Calculated properties

## reaction SiH₂I₂* → SiH₂I* + I* on Si-terminated Mo₃Si(110) precovered with 3.0 CO per nm², 1.35 nm² of surface per periodic cell
rev-vdW-DF2 results
remark: this method missed its lab check on clean surfaces' barriers; an adsorbed state may be short-lived
reverse activation barrier from the separately adsorbed products: 0.62 eV

## hexagonal niobium disilicide (P6₂22), Cr interstitial (Crᵢ)
PBEsol on r²SCAN geometries results
remark: not checked against measurements
solution energy (against bulk Cr): 2.81 eV

## amorphous InGaZnO₄ with a low mass density of 5.24 g cm⁻³, O atom (neighbours Zn at 1.81 Å (which has 3 O), Ga at 1.84 Å (4 O), In at 2.07 Å (4 O); 2.31 Å from the defect) at an O vacancy (charge +2; the missing O was bonded to 2 In and 2 Zn; nearest metals In at 2.4 Å, Zn at 2.4 Å, Zn at 2.5 Å, In at 2.7 Å and Ga at 3.4 Å)
LAK with a full core hole on r²SCAN geometries results
remark: such values missed their lab check; a learned potential made the glass
shift of the onset of the O K-edge absorption (relative to the same atom without the defect): 0.13 eV
shift of the centroid of the O K-edge absorption (relative to the same atom without the defect): -0.11 eV

## bare Cu2O(111), reaction CuCl(PMe3)* + H* (on O) → Cu vacancy holding 1 H + CuCl(PMe3)(g) at a top Cu atom (originally bonded to 1 O), 1.24 nm² cell
HSE06-D3(BJ)//r²SCAN+rVV10 results
remark: not checked against measurements; a state may be metastable; its electronic state is in doubt
desorption energy of the etch product: 3.14 eV

## alpha-aluminum oxide, Ru-for-Al substitution (Ru_{Al}), charge +1, spin 1, about C1 symmetry, nucleus: O with 3 Al at 1.87 to 2.01 Å and 1 Ru at 1.93 Å, 1.93 Å from the atom with the most spin
r²SCAN on HSE06 geometries results
remark: in a test radical the isotropic part was over 25% off the all-electron value
isotropic ¹⁷O hyperfine coupling a: -7.37 MHz
axial ¹⁷O hyperfine coupling b (A∥ = a + 2b): -5.46 MHz

## an intermediate of the gas-phase insertion Ga(CH3)3 + SiHCl → Ga(SiHClCH3)(CH3)2, singlet, whose only reacting bonds are the old Ga-C and the new Si-C, off the path
PW6B95-D3(BJ)//ωB97X-D3(BJ) results
remark: not checked against measurements
enthalpy at 298 K relative to the separated reactants: -80.4 kJ/mol

## Mo(CO)6 adsorbed on Ge(100)-(2×1), with one OH and one H on each dimer, and every OH on the same side of the row, coverage 0.78 per nm², intact
r²SCAN+rVV10 results
shortest nonbonded distance from adsorbate O to surface Ge: 2.98 Å
largest change in Mo-C bond length on adsorption: -0.025 Å

## Si2N2O on Si(001), N atom (bonded to 2 Si at 1.66 to 1.69 Å with an angle of 138°; 3.5 Å from the defect's centre; 0.3 Å into the Si from the interface) at an N vacancy (charge -1; 3.2 Å into the amorphous Si2N2O from the interface) in a stack
HSE06 ΔSCF results
remark: atoms' shifts narrowly missed their lab check; one small model of the interface; includes this model's interface dipole
core-level N 1s binding-energy shift (relative to the mean line inside the amorphous Si2N2O without the defect): -2.57 eV

## gas-phase dissociation BCl2(hmds) → BCl(hmds) + Cl, hmds: bis(trimethylsilyl)amido
PBE0-D3(BJ)//ωB97X-D3(BJ) results
remark: not checked against measurements
bond dissociation energy at 0 K: 4.86 eV

## outward diffusion of B at the Si-terminated ZrSi2(021) surface, axes c < a < b, 1.6 B atoms/nm², from its most stable site up to 2.58 Å deep to that on the surface
BEEF-vdW on rescaled rev-vdW-DF2 geometries results
remark: not checked against measurements; metastable, as a structure with a displaced host atom lies lower; the saddle leads to a state with a displaced host atom
overall barrier (without zero-point energy): 0.43 eV

## Si(100)-(2×1), with one OH and one H on each dimer, and every OH on the same side of the row, gain peak (mostly the O-H stretch of OH bonded to Si) in the infrared difference spectrum (after less before, reacting groups only, field normal to the surface, 20 cm-1 line width) of the step O-H* + MoO2Cl2 → O-MoO2Cl* + HCl, 1.2 nm² cell
r²SCAN+rVV10 results
remark: not checked against measurements; the product may have lower forms
infrared intensity gained (per cell, as that of one line of the same height): 1.0 km/mol

## gas-phase reaction HfCpCl3 + cyclo[OSiH2OSiH2OSiH2] → Hf(OSiH2OSiH2OSiH2(cyclo[CHCHCHCHCH]))Cl3, second reactant: a molecular model of a siloxane ring of three Si; surface modeled: silica
transition-state theory with Eckart tunneling on ωB97M-V//ωB97X-D3(BJ) results
remark: not checked against measurements; another of the model's groups binds in the highest saddle, which may lie too low
log10 of the reaction probability per collision (100 °C, high-pressure limit): -28.1
log10 of the reaction probability per collision (200 °C, high-pressure limit): -23.6
log10 of the reaction probability per collision (300 °C, high-pressure limit): -20.6
log10 of the reaction probability per collision (400 °C, high-pressure limit): -18.5

## diffusion of the interstitial O along the (113) twin boundary in C54 TiSi2, with a the shortest axis and c the longest
DFT-PBEsol results
remark: not checked against measurements
migration barrier (along [1-10]): 1.72 eV
migration barrier (in the plane, perpendicular to [1-10]): 1.72 eV
migration barrier in the easiest direction minus the bulk's: 1.36 eV
migration barrier in the easiest direction minus the bulk's, plus the segregation energy: -0.69 eV

## aluminum segregated at the Rh(111)∥TiN(001) coincidence interface, substitution at the most compressed Rh site, coverage one solute per 1.00 nm², 16 and 11 surface cells matched, relative rotation 4.3°, TiN strained 2.4% and -0.8%
DFT-r2SCAN results
remark: not checked against measurements; an idealized interface, with no sites tried inside the TiN
segregation energy from a substitutional site in bulk Rh (negative if bound): -0.09 eV

## ferroelectric orthorhombic hafnia, complex formed by a C-for-O substitution and a Si-for-Hf substitution (C_{O}–Si_{Hf}), charge +4, at a 4-fold site of O, C1 symmetry, atom: the defect's C, with 2 O and 1 Si as neighbours
DFT-r2SCAN results
single-atom (Einstein) wavenumber (stiffest axis, with all other atoms held): 1211 cm-1
single-atom (Einstein) wavenumber (middle axis, with all other atoms held): 1167 cm-1
single-atom (Einstein) wavenumber (softest axis, with all other atoms held): 595 cm-1

## triclinic ordered GeSe₀.₇₅S₀.₂₅ (P1̄), Re-for-Ge substitution (Re_{Ge}), ordered alloy, 2i site coordinated by 1 S and 2 Se, mean distance 2.53 Å
DFT-HSE06 results
emission width at 300 K (electron capture at charge 0): 0.26 eV

## beta-silicon carbide, Mn-for-Si substitution (Mn_{Si}), spin state with total moment 2 μB for defect charge +1 and 3 μB for defect charge 0
DFT-r2SCAN results
remark: this method missed its lab check
transition level above valence band (+1/0): 1.08 eV
transition level below conduction band (+1/0): 0.64 eV

## (0001) face of bare cobalt, ordered monolayer of the carboxylic acid C13H23F3O2 (R-COOH → RCOO* + ½ H2, R = 12,12,12-trifluorododecyl), 4.76 × 10¹⁴ molecules/cm², 1 per cell
optB88-vdW on rev-vdW-DF2 geometries results
remark: not checked against measurements; noisy by about 0.05 eV
work function of the uncoated surface: 5.24 eV

## gaseous tfac, name: the neutral radical of the trifluoroacetylacetonato ligand
binary-encounter-Bethe (BEB) theory on G0W0 levels//ωB97X-D3(BJ) results
remark: this method missed its lab check
peak total electron-impact ionization cross section: 15.9 Å²

## tetragonal molybdenum disilicide (I4/mmm), Cd-for-Mo substitution (Cd_{Mo})
optB86b-vdW on r²SCAN geometries results
remark: not checked against measurements; may not be converged with the cell's size
solution energy (against bulk Cd and bulk Mo): 4.72 eV

## In₂S₂Se quintuple layer of α-In₂Se₃ type (Se-In-S-In-S from the top), reversed state with the fourfold cation uppermost, in-plane lattice held at the polar value, polar state having the fourfold cation beneath
DFT (LDA) results
remark: not checked against measurements
energy relative to the polar form: -1.10 meV per 5-atom cell
electrostatic potential step (vacuum above minus below): 1.652 V

## amorphous gallium zinc oxide with an atomic Ga:Zn ratio of 1:2, 11 O atoms (those within 4 Å of the defect) at an O vacancy holding one H (charge +1; as H on metal; the missing O was bonded to 1 Ga and 3 Zn; nearest metals Ga at 1.9 Å, Zn at 2.0 Å, Zn at 2.5 Å, Zn at 2.6 Å and Zn at 3.5 Å)
DFT-r2SCAN results
remark: not checked against measurements; a learned potential made the glass; without the cell's charged background, about 0.2 eV higher per unit of positive charge
mean initial-state O 1s binding-energy shift (relative to the same atoms without the defect): 0.02 eV

## bare Si0.5Ge0.5(100), with buckled dimers (p(2×2)), surface Ge atom (bonded to Si and Ge, and to F and N of the adsorbate; 0.4 Å below the adsorbate-free surface's top heavy atom) beside reacted NF3 (split into FN (on Ge and Si), F (on Si) and F (on Ge)), coverage 0.82 per nm²
PBEsol ΔSCF on r²SCAN+rVV10 geometries results
remark: one random arrangement of the alloy; a 3p hole stands in for the 3d one; other products may be lower
core-level Ge 3d5/2 binding energy (from the vacuum level of the adsorbate-free surface, calibrated to one measured line): 35.09 eV
core-level Ge 3d5/2 binding-energy shift (relative to the substrate's own line): 1.16 eV

## fluorine interstitial defect in amorphous In-Ga-Zn oxide of metal composition In:Ga:Zn = 1:3:2, site where it relaxes to a fluoride ion in the -1 charge state, F coordinated to Zn (1.95 Å) and Ga (1.98 Å), Fermi level at the CBM, relative to ½F₂
HISS results
remark: a learned potential made the glass; not checked against measurements; one site in one model
formation energy (charge -1): -4.20 eV

## first TS of Ga-N cleavage (GaN cluster model Ga(OH)F(H₂O)-NHGa(OH)₂(H₂O), etching species F⁻, aqueous), 3 further explicit waters, etchant at 1 mol/L, a path on which the metal first binds the new group; at this point: Ga-F forms
ωB97M-V/SMD//B3LYP-D4 results
Ga-N Wiberg bond order (bond to the leaving group): 0.52
intrinsic atomic orbital charge on the central Ga: 1.35 e
intrinsic atomic orbital charge on the leaving N: -0.94 e
Ga-F Wiberg bond order (forming bond): 0.13

## α-cristobalite SiO₂(101) with a single-silanol density of 4.9 nm⁻², band of the Ga-O stretch of O bonded to Ga and Hf (mixed with the bend of OH bonded to Hf; the lower in wavenumber of 2 such; 2 modes per cell) at the reacting site after the step Hf-O-H* + GaMe3 → Hf-O-GaMe2* + CH4 (earlier: HfCl4 binds at O-H and loses Cl as HCl, then H2O replaces the grafted group's Cl with OH, releasing HCl (three times)), cell covering 1.6 square nanometres
r²SCAN+rVV10 results
remark: such values missed their lab check in r2SCAN+rVV10; the product may have lower forms; less sure, as it couples to atoms that were held
harmonic wavenumber (intensity-weighted mean): 503 cm-1
harmonic wavenumber with D in place of H: 413 cm-1

## Co at the Rh/TaN coincidence phase boundary, (111) plane of Rh against the N-terminated (0001) plane of WC-type TaN, substitution at the most compressed Rh site, coverage one solute per 1.00 nm², 16 and 13 surface cells matched, relative rotation 13.9°, TaN strained 1.5% and 1.5%
DFT-r2SCAN results
remark: not checked against measurements; an idealized interface, with no sites tried inside the TaN
segregation energy from a substitutional site in bulk Rh (negative if bound): -0.12 eV

## β-Si3N4(0001) with 6.0 NH2 and 6.0 NH per nm², reaction N-SiI3* + NH3 → N-SiI2(NH2)* + HI (co-reactant's ligand exchange; following N-H* + SiI4 → N-SiI3* + HI; the grafted Si is bonded to one NH of the surface), 1.50 nm² cell
RPBE//r²SCAN+rVV10 results
remark: r2SCAN+rVV10 missed its lab check on barriers
activation barrier (from the adsorbed state): 0.58 eV
transition-state energy (relative to the separated reactants): 0.67 eV
reverse barrier (from an intermediate): 0.95 eV
overall barrier (largest rise from any state to a later one, desorption included): 0.67 eV

## HF-covered rutile GeO₂(110) (8.4 HF/nm², initially bare), reaction HF(g) → HF(surface, split or whole), simulation cell with a 1.07 nm² cross-section parallel to the surface
(RPA+rSE)@PBEsol//r²SCAN+rVV10 results
remark: not checked against measurements; sensitive to the slab's thickness
mean reaction energy (from zero up to this coverage): -1.23 eV

## Fe₂O₃(s) (R-3c), etch reaction 1/2 Fe2O3(s) + 3 HCOOH(g) → Fe(HCOO)3(g) + 1.5 H2O(g)
HSE06-D3(BJ)//r²SCAN+rVV10 results
remark: only r2SCAN+rVV10 has a lab check's verdict; the last uptake includes an O atom's return to its site
overall reaction energy per atom removed: 0.78 eV

## Hf at the [12̄10](101̄2) STGB in hcp Ru (tilt axis [12̄10], boundary plane (101̄2)), solute on the Ru site 1.3 Å away from the interface plane, boundary area of 0.69 nm² per solute atom
DFT-r2SCAN results
remark: this method missed its lab check
segregation energy from a substitutional site in bulk Ru (negative if bound): -0.35 eV

## 2H-aluminum nitride, complex formed by a B-for-Al substitution and a B-for-Al substitution (B_{Al}–B_{Al}), charge +1, spin 1/2, about C1 symmetry, nucleus: N with 4 Al at 1.87 to 1.90 Å, 2.92 Å from the atom with the most spin
DFT-HSE06 results
isotropic ¹⁴N hyperfine coupling a: 1.98 MHz
axial ¹⁴N hyperfine coupling b (A∥ = a + 2b): 1.57 MHz
quadrupole coupling eQVzz/h of ¹⁴N: 0.08 MHz
net spin on the atom (in its Voronoi cell): 0.025 electrons
net s spin on the atom (in its PAW sphere): 0.001 electrons
net p spin on the atom (in its PAW sphere): 0.019 electrons